First-principles data

With r2SCAN, we obtain for the recoil ejection of HfF from the surface of hydroxylated monoclinic HfO2(001), with 7.6 bridging OH per nm², then modified (added HF: 5.7 per nm²) (outward-normal kick to the whole HfF group, 5 Hf-O and 1 Hf-F bonds to the surface, Hf 1.93 Å below the highest atom, 1.06 nm² cell, 0 K) a pre-kick mean Hf-O bond length to the surface of 2.12 Å, a Hf–F bond length to the surface before the recoil of 2.10 Å, a d(Hf-F) within the group, prior to the kick of 2.03 Å, a net Bader charge on the group before the kick of 1.94 e, an initial Bader charge of the Hf recoil atom of 2.70 e and a pre-recoil average Bader net charge of the fluorine atoms bonded to it of -0.77 e. With HISS, we obtain for lithium incorporated on the beryllium sublattice in wurtzite BeO in P6_3mc, #186 (total spin moment of 2 μB in the +1 charge state and 1 μB in the 0 charge state) a ΔQ (+1/0) of 1.09 amu^½ Å and a largest shift in atomic position between the relaxed +1 and 0 charge states of 0.18 Å. Calculations on the reaction Si-Si + NH3 → Si-NH2 + H-Si of one molecule with one Si-Si bond in amorphous silicon nitride with excess silicon and 13 at.% incorporated H (SiN:H, simulated as Si52N56H16) (cleaving one typical 2.34 Å bond, attacked Si center with 3 N and 1 Si ligands, leaving Si with 2 N and 2 Si, angles to the bond at the leaving atom 98°, 118° and 121°) with rev-vdW-DF2 on r2SCAN+rVV10 geometries (remark: barely checked against measurements; the glass is a bond-switching model; other bonds change too; probably about 0.2 eV too low, to judge by coupled cluster on molecules; includes the molecule's move from another atom, where it may react more easily; leaves out any barrier to the bond's final parting) yield an E_act with respect to the molecule's most favorable state next to the bond of 1.31 eV. Calculations on Ga on Si's site next to interstitial Ni in diamond cubic Si in Fd-3m (charge 0, spin 1/2, about Cs symmetry, nucleus: Si with 4 Si at 2.34 to 2.36 Å, 4.47 Å from the atom with the most spin, mean of 2 alike) with r2SCAN on HSE06 geometries (remark: the isotropic part lacks core polarization) yield a Si-29 contact hyperfine constant of -6.29 MHz and an A_dip(²⁹Si) (A∥ = A_iso + 2A_dip) of -2.54 MHz. With HSE06-D3(BJ)//r2SCAN+rVV10, we obtain for a neutral S atom on Ge's site in Cl-covered Ge(001)-2×1 (1.28 nm² cell) (remark: r2SCAN+rVV10 missed its lab check; includes a rearrangement of the surface; other bonds change too) a ΔE_seg (L9 → L1, surface layer), <0 favourable of -1.37 eV. Calculations on the band of the rock of NH2 bonded to Si (mixed with the Si-N stretch of NH bonded to Hf and Si; the lower in wavenumber of 2 such; one mode per cell) at the reacting site after the step N-H* + HfCp(NMe2)3 → N-Hf(C5H5)(NMe2)2* + HNMe2 on β-Si3N4(0001) with 6.0 NH2 and 6.0 NH per nm² (1.5 nm² cell) with rev-vdW-DF2 (remark: not checked against measurements; the product may have lower forms) yield an IR band intensity per simulation cell (electric field along the surface normal) of 150 km/mol. Calculations on a near-interface Si dangling bond with Si-Ge, Si-O and Si-Si back bonds in the stack of SiO2 on Si0.5Ge0.5(001) biaxially strained to match Si (0.7 Å into the Si0.5Ge0.5 from interface 2, total charge 0, reaction: Si• + HF → Si-F + H) with RPBE (remark: one path at one site in one model; the released atom ends up bonded, not free; an end point may not be fully relaxed; the path dips below its start; not checked against measurements) yield an energy of the reaction-path starting point relative to the neutral dangling bond and HF at infinite separation of 0.86 eV. With r2SCAN on r2SCAN+rVV10 geometries, we obtain for an O atom (in C5H7CuO2; bonded to C and Cu) of the adsorbed product of the step Cu(acac)2 → Cu(acac)* + acac* on bare W(110) surface (adsorbed at an areal density of 0.88/nm²) (remark: the product may have lower forms) a ground-state Bader charge of O of -1.18 e, an O Bader charge (core-hole state, incl. hole charge) of -0.76 e and a Bader electron gain ΔN of the adsorbate in response to core ionization (overestimates the transferred charge) of 0.89. With HSE06-D3(BJ)//r2SCAN+rVV10, we obtain for the ligand transfer Cl* + H(Me2amd) → Me2amd* + HCl (Me2amd = N,N'-dimethylacetamidinate), which hands Me2amd to a top Co atom (originally bonded to 5 Cl) on (10-14) CoCl2 (A = 1.49 nm² per surface cell) (remark: not checked against measurements; the product has a lower form) a ΔE (separated reactants → separated products) of 0.91 eV and an energy to desorb the gaseous product of 0.51 eV. Calculations on an O atom (bonded to 3 Ga; 2.89 Å from the defect) at an O vacancy (charge 0; the missing O was bonded to 3 Ga; nearest metals Ga at 1.4 Å, Ga at 1.6 Å, Ga at 2.6 Å, Ga at 3.3 Å and Ga at 3.3 Å) in gallium zinc oxide (amorphous, 5 Ga per 1 Zn) with r2SCAN (remark: not checked against measurements; a learned potential made the glass; includes a lasting rearrangement of the glass; with the core hole its sign may differ) yield an O 1s XPS binding energy shift (initial-state approximation) referenced to the mean of all O sites in the defect-free film of 0.50 eV and an initial-state contribution to the O 1s binding energy shift, referenced to the same atom with no defect present of -0.34 eV. With TASK, we obtain for V_Si near the Al2O3/Si(001) interface (8.6 Å into the Si from interface 2, the lower (001) face of Si against Al2O3, at a site bonded to 4 Si) (remark: one site in one model; shallow levels aren't counted; a nearby site is lower; a lower state of another sort isn't counted; a broken-symmetry spin state) an equilibrium charge state at E_F = E_VBM of Si of 0.00 e and a stable charge state at the Si CBM of -2 e. With r2SCAN, we obtain for a Zn atom (bonded to 4 O; 3.49 Å from the defect) at an O vacancy (charge 0; the missing O was bonded to 1 In and 3 Zn; nearest metals Zn at 1.5 Å, Zn at 2.0 Å, Zn at 2.4 Å, In at 2.5 Å and Zn at 3.1 Å) in indium zinc oxide (amorphous, 1 In per 5 Zn) (remark: not checked against measurements; a learned potential made the glass; with the core hole its sign may differ) a Zn 1s XPS binding energy shift (initial-state approximation) referenced to the mean of all Zn sites in the defect-free film of 0.30 eV and an initial-state contribution to the Zn 1s binding energy shift, referenced to the same atom with no defect present of 0.00 eV. With optB88-vdW//rev-vdW-DF2, we obtain for NH2NH adsorbed on Mo(110) precovered with 2.3 (EtCp) per nm² (1.75 nm² cell) (remark: the same calculation in rev-vdW-DF2 missed its lab check on clean surfaces; the clean surface's cell may differ in width) a shift in adsorption energy vs. the clean surface (positive if weaker) of 0.72 eV. Calculations on Cr on Y's site in rhombohedral YOF in R-3m (in the growth that favours it most, with chemical potentials relative to the elements of 0 eV for Cr and -3.71 eV for Y) with r2SCAN with HSE06 band edges (remark: not checked against measurements) yield a formation energy in the -3 charge state with the Fermi level at the valence band maximum of 18.61 eV and a defect formation enthalpy with the Fermi energy at midgap of 2.20 eV. With HSE06 on r2SCAN geometries, we obtain for an In atom (bonded to 5 O; to 6 O without the defect; 2.46 Å from the defect) at an O vacancy with one H 4.6 Å away (charge -1; as H on metal; the missing O was bonded to 3 In and 1 Zn; the metals nearest to the vacant site are In at 1.7 Å, In at 2.3 Å, In at 2.5 Å, In at 2.5 Å and Zn at 3.5 Å) in indium zinc oxide (amorphous, 1 In per 1 Zn) (remark: such values missed their lab check, which had only other elements; a learned potential made the glass; it may ionize in a larger cell; metals trap two of the electrons, and in HSE06 such forms are almost never as stable as charge +1) a ¹¹⁵In quadrupole coupling C_Q (eQV_zz/h) of -173 MHz. Calculations on Sn migration by the vacancy mechanism in V2N in P-31m (on V's site, paired with a vacancy of V) with r2SCAN (remark: this method missed its lab check) yield a Q at fixed vacancy concentration of 2.17 eV. Calculations on a Zn atom (bonded to 5 O; 3.44 Å from the defect) at interstitial H (charge +1; as a hydroxyl; nearest metals Zn at 2.5 Å, Zn at 2.6 Å, Zn at 2.6 Å, Zn at 2.7 Å and Zn at 2.9 Å) in indium zinc oxide (amorphous, 1 In per 2 Zn) with r2SCAN (remark: such values missed their lab check; a learned potential made the glass) yield a C_Q(⁶⁷Zn) of -11.7 MHz and an electric field gradient asymmetry parameter of 0.60. With HSE06-D3(BJ)//r2SCAN+rVV10, we obtain for the etch step (*O)2SiF2 + HF(g) → (*O)SiF3 + *OH (HF breaking the Si-O back bond, with a neighbouring group of the surface as the proton's relay; once the site has reacted with 1 HF) on low quartz SiO2(10-10) with 7.6 vicinal silanols per square nanometre (1.31 nm² slab model) (remark: r2SCAN+rVV10 missed its lab check on barriers) an activation barrier relative to the adsorbed reactants of 1.36 eV, a TS energy relative to isolated reactants of 0.66 eV and a reverse barrier height of 1.03 eV. With ωB97X-D3(BJ), we obtain for the reactant complex of the gas-phase protolysis Rh(hfac)(CO)2 + (CH3)2NNH2 → Rh(CH3N(CH3)NH)(CO)2 + Hhfac (singlet; Hhfac: hexafluoroacetylacetone (enol), hfac: hexafluoroacetylacetonate) a separation of the hydrogen and oxygen atoms between which the reaction forms a bond of 2.11 Å and a Mayer bond order (MBO) of the H–O bond created during the reaction of 0.00. Calculations on the gas-phase dissociative electron attachment e⁻ + V(NtBu)Br3 → VBr3 + NtBu⁻ with PBE0-D3(BJ)//ωB97X-D3(BJ) (remark: not checked against measurements; the double hybrid and the other functionals disagree) yield a thermochemical reaction threshold ΔE(0 K) of 3.48 eV. Calculations on cleavage on the (0001) plane of GaSe in P63/mmc (β-GaS-type structure, cut between atomic planes 3.31 Å apart, with Se outermost on both sides) with rev-vdW-DF2 on rescaled r2SCAN+rVV10 geometries (remark: not checked against measurements) yield a relaxed cleavage energy (sum over both faces, 1×1 cell) of 0.220 J m-2, a rigid decohesion energy (sum over both surfaces, no relaxation) of 0.220 J m-2 and an ideal cleavage strength (rigid separation, estimated at the r2SCAN+rVV10 peak-stress opening) of 0.90 GPa. Calculations on an adlayer of cod on Ir(100) (1.86 nm² cell, cod: 1,5-cyclooctadiene) with rev-vdW-DF2 (remark: at best metastable in rev-vdW-DF2; a forced packing, past saturation) yield a φ (coverage 4.8 nm⁻²) of 3.79 eV and a mean atoms-in-molecules (Bader) net charge per adsorbate at 4.8 per square nanometre of -0.16 e. Calculations on interstitial H in amorphous Sn-Zn oxide (Sn:Zn = 1:1) (mean over sites, Fermi level at the conduction band minimum, against ½H2) with HISS (remark: a learned potential made the glass; not checked against measurements; some of its traps are shallow in r2SCAN, and may ionise in a larger cell) yield a charged-state formation energy (q = -1) of 0.12 eV. With r2SCAN+rVV10, we obtain for the reaction GeH4(g) → GeH3* + H* (dissociative adsorption; GeH3 goes to the Al atom and H to the As atom) at two bonded surface atoms (bare Al and bare As) on clean AlAs(110) (1.36 nm² cell) a newly formed Ge–Al bond distance in the final state of 2.46 Å and a newly formed H–As bond distance in the final state of 1.56 Å. Calculations on the reaction Si2H6* → 2 SiH3* on Si-terminated C54-TiSi2(111) precovered with 3.9 (Cp) per nm² (lateral cell area: 1.82 nm²) with harmonic transition-state theory on optB88-vdW//rev-vdW-DF2 (remark: the same calculation in rev-vdW-DF2 missed its lab check on clean surfaces' barriers; the layer has a lower arrangement that the search missed) yield a log10 of the forward rate coefficient in s⁻¹ at 200 °C of -4.8, a log10 of the forward rate coefficient in s⁻¹ at 300 °C of -2.2, a log10 of the forward rate coefficient in s⁻¹ at 400 °C of -0.4 and a log₁₀ of the reaction probability per gas-surface collision at 300 °C, without blocking by the layer of -13.9. With HSE06 on r2SCAN geometries, we obtain for a metal with a share of the trapped electrons at an O vacancy holding one H (charge -1; with two electrons trapped on metals) in amorphous oxide with a metal composition of In:Ga:Zn = 1:1:2 (remark: such values missed their lab check; a learned potential made the glass; most sites may ionize in a larger cell; some sites include a lasting rearrangement of the glass; most sites are probably less stable than at charge +1) a ⁶⁷Zn QCC magnitude (C_Q), avg. of 14 sites where the metal is Zn of 23.6 MHz, a min abs(C_Q) of ⁶⁷Zn over 14 sites where the atom is Zn of 12.3 MHz, a greatest magnitude of C_Q = e²qQ/h for ⁶⁷Zn among 14 sites where the species is Zn of 43.1 MHz and a spread (1 s.d.) in the absolute value of the nuclear quadrupole coupling constant C_Q of ⁶⁷Zn among 14 sites where the atom is zinc of 9.0 MHz. Calculations on C on O's site next to C on O's site in alpha-Al2O3 in R-3c (charge 0, spin 1, about C1 symmetry, nucleus: C with 1 C at 1.43 Å and 3 Al at 1.97 to 2.05 Å, part of the defect, 1.43 Å from the atom with the most spin) with PBEsol on HSE06 geometries yield a carbon-13 contact hyperfine coupling of 0.71 MHz, a ¹³C anisotropic hyperfine parameter b (A∥ = a + 2b) of -13.7 MHz and a local spin population from Voronoi analysis of 0.575 electrons. Calculations on the ligand redistribution TiI4(g) + In(CH3)3(g) → Ti(CH3)I3(g) + In(CH3)2I(g) with ωB97M-V//ωB97X-D3(BJ) yield a κ_Eck at 100 °C for the highest-lying TS of 1, a κ_Eck at 200 °C for the highest-lying TS of 1, a κ_Eck at 300 °C for the highest-lying TS of 1 and a κ_Eck at 400 °C for the highest-lying TS of 1. With optB88-vdW//rev-vdW-DF2, we obtain for the reaction Al(CH3CH(CH2)CH3)3* → Al(CH3CH(CH2)CH3)2* + CH3CH(CH2)CH3* on Al/Ni-terminated NiAl(110) precovered with 3.0 (EtCp) per nm² (lateral cell area: 1.64 nm²) (remark: the same calculation in rev-vdW-DF2 missed its lab check on clean surfaces' barriers; only an estimate, as no saddle converged; it binds differently on the clean surface) a change in transition-state energy from the clean surface, with both energies relative to the gas of 2.79 eV. Calculations on gaseous Cu3(C5BrF6N2)3 (C5BrF6N2 has SMILES FC(F)(F)c1n[n-]c(C(F)(F)F)c1Br) (from the P21/c polymorph, 8 formula units per primitive cell, treated with an ordered model of its disorder) with rev-vdW-DF2 yield a dipole moment μ of 0.08 D and a ⟨Cu–N⟩ of 1.855 Å. With ωB97M-V//ωB97X-D3(BJ), we obtain for the gas-phase ligand exchange Ti(CH3)2Cp2 + AlH3 → TiH(CH3)2Cp + AlH2Cp (remark: not checked against measurements) an enthalpy of the singlet transition state for step 2 of 2 relative to the separated reactants at 298 K of 20.0 kJ mol⁻¹. Calculations on the reaction Ru(cyclo[C(CH(CH3)2)CHCHC(CH2)CHCH])(tmm)* → Ru(tmm)* + cyclo[C(CH(CH3)2)CHCHC(CH2)CHCH]* on Ru(0001) (tmm: trimethylenemethane) with harmonic transition-state theory on optB88-vdW//rev-vdW-DF2 (remark: the same calculation in rev-vdW-DF2 missed its lab check on barriers; an adsorbate's ring lies on the surface, and has nearly left its metal; close to its periodic image, so may depend on the cell's size; the barrier may be too low, as DFT didn't follow the whole path) yield a log10 of the forward rate coefficient in s⁻¹ at 200 °C of 6.6, a log10 of the forward rate coefficient in s⁻¹ at 300 °C of 7.5 and a log10 of the forward rate coefficient in s⁻¹ at 400 °C of 8.2.